{"compound": "elementary step CF2C(O)CHC(CF3)O* + * → CF3C(O)CHC(CF)O* + F* on Ru(0001)", "method": "r²SCAN+rVV10//rev-vdW-DF2", "remark": "the same calculation in rev-vdW-DF2 missed its lab check", "activation barrier relative to the adsorbed reactant [eV]": 0.43}
{"compound": "elementary step MoO(C2H5)F3* + * → MoO(C2H4)F3* + H* on Mo(110)", "method": "RPBE//rev-vdW-DF2", "activation barrier relative to the adsorbed reactant [eV]": 0.80}